{"formula": "(2×1)-reconstructed Ge(100) surface with one Ge–OH and one Ge–H per dimer, all Ge–OH on the same side of the row", "case": "surface Ge atom (bonded to O and 2 Ge, and to F of the adsorbate; 1.5 Å below the adsorbate-free surface's top heavy atom) beside reacted F2 (split into 2 × F (on Ge)), adsorbed at an areal density of 0.78/nm²", "xc": "HSE06 ΔSCF on r²SCAN+rVV10 geometries", "remark": "a 3p hole stands in for the 3d one; other products may be lower", "core-level Ge 3d5/2 binding energy (from the vacuum level of the adsorbate-free surface, calibrated to one measured line) [eV]": 35.17, "core-level Ge 3d5/2 binding-energy shift (relative to the substrate's own line) [eV]": 1.22}